First-principles data

Re1 S8 V1 W2 [No. 25], substitutional bromine on the sulfur site (Br_{S}) (site 4 of 4), on 1 of 16 sublattice sites by HSE06+D3(BJ) → calculated max. energy gap near EF 0.666 eV, calculated energy gap between occupied and unoccupied states 0.000 eV
Cd6 S1 Te5 [No. 156], neutral fluorine interstitial (Fᵢ), simulation box of 36 atoms by HSE06 → calculated max. energy gap near EF 1.549 eV, calculated energy gap between occupied and unoccupied states 0.000 eV
Hg3 Se2 Te4 Zn3 [No. 8], neutral selenium vacancy (V_{Se}) (site 1 of 2), simulation box of 36 atoms by LDA → calculated max. energy gap near EF 0.218 eV, calculated energy gap between occupied and unoccupied states 0.218 eV
lead monoxide (PbO) [No. 186] by r2SCAN+rVV10 → calculated max. energy gap near EF 1.829 eV, calculated energy gap between occupied and unoccupied states 1.829 eV [lab value: PbO (phase not stated): band gap = 2.8 eV]
Y15RuO24 [R-3] by HSE06 (remark: doubtful) → calculated max. energy gap near EF 2.477 eV
lithium sodium carbonate (NaLiCO₃) [No. 189], substitutional nitrogen on the oxygen site (N_{O}) (5-fold site), on 1 of 18 sublattice sites by r²SCAN (remark: doubtful) → calculated max. energy gap near EF 2.819 eV
Hf4 S3 Se7 Sn1 [No. 156], substitutional indium on the hafnium site (In_{Hf}) (site 2 of 4), on 1 of 12 sublattice sites by r2SCAN+D3(BJ) (remark: doubtful) → calculated max. energy gap near EF 0.455 eV
Al1 As1 Se3 [No. 12] by HSE06+D3(BJ) → calculated max. energy gap near EF 1.522 eV, calculated energy gap between occupied and unoccupied states 1.522 eV